Simulation summary

crystal, symmetry, method, result
C7H5ClN2O, "P21/c, no. 14", r2SCAN+rVV10, electron occupation of the 2p subshell per carbon atom 2.6; mean energy of the filled carbon 2p states measured from the valence band edge -5.74 eV; electron occupation of the 1s subshell per hydrogen atom 0.6; mean energy of the filled hydrogen 1s states measured from the valence band edge -7.32 eV; electron occupation of the 2p subshell per oxygen atom 4.3; mean energy of the filled oxygen 2p states measured from the valence band edge -6.42 eV
TlBe2(BO3)F2, "R32, no. 155", HSE, calculated E_g 5.58 eV
Sc8AlC4, "I4/m, no. 87", r²SCAN, Sc-3d N(E_F) per eV per Sc atom 0.78; Al-3p N(E_F) per eV per Al atom 0.22; C-2p N(E_F) per eV per C atom 0.054
Zr2AuO, "Cmcm, no. 63", r²SCAN, real part of the relative permittivity at 633 nm -3.0; imaginary part of the dielectric function at 633 nm 22
Mn4RhS8, "C2/m, no. 12", r²SCAN, highest spin moment in any atom-centred sphere 3.63 μ_B
ScMn3C, Pm-3m, r²SCAN, first-neighbor distance r(Mn–C) 2.02 Å; first-neighbor distance r(Sc–Mn) 2.86 Å
YIrZn11, "C2/m, no. 12", r²SCAN, L* (CIELAB colour) 80; CIELAB a* 5; CIELAB b* 4; CIELAB chroma C* 6
HfNiAl3, "Pnma, no. 62", r²SCAN, "ħω_p (intraband, unscreened) 3.28 eV; smallest principal value of unscreened ħω_p 2.54 eV; energy of the lowest-lying plasmon 17.35 eV; absorptance averaged over the solar spectrum in the opaque limit 44 %; visible light transmittance of a 10 nm film 22 %; energy width ΔE of the hyperbolic window 0.00 eV"
Nb3Al2, "P4/mbm, no. 127", r²SCAN, 11 component of the elastic stiffness tensor in Voigt notation 291 GPa; 12 component of the elastic stiffness tensor in Voigt notation 108 GPa; 13 component of the elastic stiffness tensor in Voigt notation 108 GPa; 33 component of the elastic stiffness tensor in Voigt notation 261 GPa; 44 component of the elastic stiffness tensor in Voigt notation 124 GPa; 66 component of the elastic stiffness tensor in Voigt notation 107 GPa
NaAcNbN3, "C2/c, no. 15", r²SCAN, mean atoms-in-molecules (AIM) charge on Na 0.83 e; mean atoms-in-molecules (AIM) charge on Ac 2.05 e; mean atoms-in-molecules (AIM) charge on Nb 2.28 e; mean atoms-in-molecules (AIM) charge on N -1.72 e
CrSn3Se6, "R3, no. 146", r2SCAN+rVV10, shear elastic modulus 19.0 GPa; modulus of elasticity in tension 51.4 GPa; Poisson ratio 0.35; crystal density 5.75 g/cm^3; B 56.6 GPa; elastic anisotropy index Aᵁ 0.55
ordered Ba1.5Ca0.5PBr, "Cm, no. 8", r2SCAN+rVV10 shifted to the HSE06 gap, refractive index at 589 nm normal to the bc plane 2.62; refractive index at 589 nm for light polarized along b 2.77; index of refraction for c-polarized light (589 nm) 2.77